Simulation summary

## the aqueous cleavage of the Si-N bond of Si(NH2)(OH)2-NHSiH3 (a cluster model of silicon nitride) by H3PO4 with H3O⁺, 3 further explicit waters, etchant at 1 mol/L, its parts already together, associative path
ωB97M-V/SMD//B3LYP-D4 results
remark: this method missed its lab check; probably overstates the barrier, as another protonated group would leave first; ωB97M-V's Si-N barriers are far below those from measured etch rates
gas-phase electronic energy term in the Gibbs free energy barrier ΔG‡ at 25 °C: 122.1 kJ/mol
continuum solvation contribution to the Gibbs energy of activation at 25 °C: -98.1 kJ/mol
vibrational zero-point term in the activation Gibbs energy at T = 25 °C: -7.5 kJ/mol
thermal enthalpy term in the activation free energy at 25 °C: -0.8 kJ/mol
−TΔ‡S (25 °C): 2.0 kJ/mol

## aqueous cleavage of the Ge-Ge bond of Ge(OGeH3)2(GeH3)-GeH3 (a cluster model of germanium under its native oxide) by OH⁻, 3 extra explicit H2O, [etchant] = 1 M, associative pathway
ωB97M-V/SMD//B3LYP-D4 results
remark: this method missed its lab check; ωB97M-V's barriers for Ge and SiGe are far above those from measured etch rates
gas-phase electronic energy term in the Gibbs free energy barrier ΔG‡ at 25 °C: -70.6 kJ/mol
continuum solvation contribution to the Gibbs energy of activation at 25 °C: 80.2 kJ/mol
vibrational zero-point term in the activation Gibbs energy at T = 25 °C: 1.3 kJ/mol
thermal enthalpy term in the activation free energy at 25 °C: -3.2 kJ/mol
−TΔ‡S (25 °C): 64.2 kJ/mol

## reaction Si(OH)3-OH + H2O (Si–O cleavage, aq), associative mechanism, in pure water, 4 extra water molecules treated explicitly
ωB97M-V/SMD//B3LYP-D4 results
remark: this method missed its lab check
gas-phase electronic energy term in the Gibbs free energy barrier ΔG‡ at 25 °C: -4.3 kJ/mol
continuum solvation contribution to the Gibbs energy of activation at 25 °C: 19.0 kJ/mol
vibrational zero-point term in the activation Gibbs energy at T = 25 °C: 17.6 kJ/mol
thermal enthalpy term in the activation free energy at 25 °C: -7.3 kJ/mol
−TΔ‡S (25 °C): 63.0 kJ/mol

## wet-chemical oxidation of silicon by an aqueous HF/H2O2 mixture as modeled at the Si-Si bond of the SiH(SiH3)(OH)-SiH3 cluster, 1 mol dm⁻³ preassociated etchant, 3 further water molecules treated explicitly, oxidation in one elementary step
ωB97M-V/SMD//B3LYP-D4 results
remark: this method missed its lab check
gas-phase electronic energy term in the Gibbs free energy barrier ΔG‡ at 25 °C: 22.8 kJ/mol
continuum solvation contribution to the Gibbs energy of activation at 25 °C: 20.3 kJ/mol
vibrational zero-point term in the activation Gibbs energy at T = 25 °C: 1.4 kJ/mol
thermal enthalpy term in the activation free energy at 25 °C: -0.7 kJ/mol
−TΔ‡S (25 °C): 54.3 kJ/mol

## the aqueous cleavage of the Si-O bond of SiF3-OAl(OH)3⁻ (a cluster model of a silicate of Al) by water, 3 further explicit waters, in pure water, associative path
ωB97M-V/SMD//B3LYP-D4 results
remark: this method missed its lab check; the metal has fewer neighbors than in many solids, so may react far more easily than its film; the metal may hold too few waters; forms with a further bridge, which can be much lower, were left out
gas-phase electronic energy term in the Gibbs free energy barrier ΔG‡ at 25 °C: -40.6 kJ/mol
continuum solvation contribution to the Gibbs energy of activation at 25 °C: 19.0 kJ/mol
vibrational zero-point term in the activation Gibbs energy at T = 25 °C: 12.7 kJ/mol
thermal enthalpy term in the activation free energy at 25 °C: -7.1 kJ/mol
−TΔ‡S (25 °C): 64.1 kJ/mol

## the aqueous cleavage of the Hf-O bond of Hf(OH)3-OZr(OH)3 (a cluster model of doped or mixed HfO2) by water, 3 further explicit waters, in pure water, hydrolysis
ωB97M-V/SMD//B3LYP-D4 results
remark: this method missed its lab check; the metal has fewer neighbors than in many solids, so may react far more easily than its film; the metal may hold too few waters; ωB97M-V's barriers on metals are below measured ones; forms with a further bridge, which can be much lower, were left out
gas-phase electronic energy term in the Gibbs free energy barrier ΔG‡ at 25 °C: 48.9 kJ/mol
continuum solvation contribution to the Gibbs energy of activation at 25 °C: 6.5 kJ/mol
vibrational zero-point term in the activation Gibbs energy at T = 25 °C: -2.6 kJ/mol
thermal enthalpy term in the activation free energy at 25 °C: -2.1 kJ/mol
−TΔ‡S (25 °C): 4.1 kJ/mol

## oxidation of the Ge–Si bond in the SiGe cluster model GeH2(SiH3)-SiH3 by H2O2 in aqueous solution, no supplementary explicit waters, 1 mol·L⁻¹ etchant, one-step oxidation pathway
ωB97M-V/SMD//B3LYP-D4 results
remark: this method missed its lab check; ωB97M-V's barriers for Ge and SiGe are far above those from measured etch rates
gas-phase electronic energy term in the Gibbs free energy barrier ΔG‡ at 25 °C: 173.1 kJ/mol
continuum solvation contribution to the Gibbs energy of activation at 25 °C: -58.2 kJ/mol
vibrational zero-point term in the activation Gibbs energy at T = 25 °C: 6.1 kJ/mol
thermal enthalpy term in the activation free energy at 25 °C: -0.1 kJ/mol
−TΔ‡S (25 °C): 38.1 kJ/mol

## the aqueous cleavage of the Si-N bond of SiF3-NHSiH3 (a cluster model of silicon nitride) by acid hydrolysis with H3O⁺, 6 further explicit waters, etchant at 1 mol/L, associative path
ωB97M-V/SMD//B3LYP-D4 results
remark: this method missed its lab check; ωB97M-V's Si-N barriers are far below those from measured etch rates
gas-phase electronic energy term in the Gibbs free energy barrier ΔG‡ at 25 °C: -13.1 kJ/mol
continuum solvation contribution to the Gibbs energy of activation at 25 °C: -15.1 kJ/mol
vibrational zero-point term in the activation Gibbs energy at T = 25 °C: 9.6 kJ/mol
thermal enthalpy term in the activation free energy at 25 °C: -0.9 kJ/mol
−TΔ‡S (25 °C): 55.1 kJ/mol

## aqueous cleavage of the Si-O bond of Si(CH3)(OH)2-OH (a cluster model of a low-k organosilicate) by OH⁻, 3 extra explicit H2O, [etchant] = 1 M, associative pathway
ωB97M-V/SMD//B3LYP-D4 results
remark: this method missed its lab check
gas-phase electronic energy term in the Gibbs free energy barrier ΔG‡ at 25 °C: -97.8 kJ/mol
continuum solvation contribution to the Gibbs energy of activation at 25 °C: 71.7 kJ/mol
vibrational zero-point term in the activation Gibbs energy at T = 25 °C: 17.2 kJ/mol
thermal enthalpy term in the activation free energy at 25 °C: -4.8 kJ/mol
−TΔ‡S (25 °C): 62.4 kJ/mol

## the aqueous cleavage of the Si-N bond of Si(NH2)(OH)2-N(SiH3)2 (a cluster model of silicon nitride) by F⁻ with NH4⁺, 3 further explicit waters, etchant at 1 mol/L, its parts already together, associative path
ωB97M-V/SMD//B3LYP-D4 results
remark: this method missed its lab check; ωB97M-V's Si-N barriers are far below those from measured etch rates
gas-phase electronic energy term in the Gibbs free energy barrier ΔG‡ at 25 °C: -40.9 kJ/mol
continuum solvation contribution to the Gibbs energy of activation at 25 °C: 19.6 kJ/mol
vibrational zero-point term in the activation Gibbs energy at T = 25 °C: 14.0 kJ/mol
thermal enthalpy term in the activation free energy at 25 °C: -1.8 kJ/mol
−TΔ‡S (25 °C): 58.0 kJ/mol

## Mo-O bond breaking by NH3(aq) in MoO3 modeled as a MoO2(OH)-OMoO2OH cluster, explicit solvation by 3 further H2O, 1 mol dm⁻³ etchant, mechanism in which the metal first coordinates the new ligand
ωB97M-V/SMD//B3LYP-D4 results
remark: this method missed its lab check; B3LYP-D4 and ωB97M-V disagree, so the saddle may be misplaced; the metal has fewer neighbors than in many solids, so may react far more easily than its film; the metal may hold too few waters; ωB97M-V's barriers on metals are below measured ones; forms with a further bridge, which can be much lower, were left out
gas-phase electronic energy term in the Gibbs free energy barrier ΔG‡ at 25 °C: -12.8 kJ/mol
vibrational zero-point term in the activation Gibbs energy at T = 25 °C: -7.8 kJ/mol
thermal enthalpy term in the activation free energy at 25 °C: 2.6 kJ/mol

## Al–P bond cleavage in AlCl2(H2O)-PH2 (a cluster model of AlP) by OH⁻ in aqueous solution, hydrolysis reaction, 3 additional explicit waters, etchant concentration 1 mol/L
ωB97M-V/SMD//B3LYP-D4 results
remark: this method missed its lab check; a lower path may exist; the metal has fewer neighbors than in many solids, so may react far more easily than its film; the metal may hold too few waters; ωB97M-V's barriers on metals are below measured ones
gas-phase electronic energy term in the Gibbs free energy barrier ΔG‡ at 25 °C: 70.3 kJ/mol
continuum solvation contribution to the Gibbs energy of activation at 25 °C: -22.7 kJ/mol
vibrational zero-point term in the activation Gibbs energy at T = 25 °C: -5.4 kJ/mol
thermal enthalpy term in the activation free energy at 25 °C: -2.8 kJ/mol
−TΔ‡S (25 °C): 6.7 kJ/mol